Computed values

Q: What does TASK give for an O vacancy near the interface of m-HfO$_2$(001) on a-SiO$_2$ (0.6 Å deep in a-SiO$_2$, measured from interface 1) (remark: one site in one model; a metastable level in HSE06; the same calculation in HSE06 missed its lab check)?
A: The transition level above valence band of monoclinic HfO2 (+2/+1) is 4.56 eV and the transition level above valence band of monoclinic HfO2 (+1/0) is 2.92 eV.